IrCp(CO)2 adsorbed on Ir(211) precovered with 7.7 NH per nm², simulation cell of 1.82 nm² in the surface plane by rev-vdW-DF2 => shortest Ir-Ir bond length at the adsorbate/surface interface 2.73 Å, nearest surface Ir distance from adsorbate C 2.02 Å, maximum Ir-C bond length within the adsorbate 2.19 Å, longest C–C bond in the adsorbed species 1.50 Å, maximum C-O bond length within the adsorbate 1.20 Å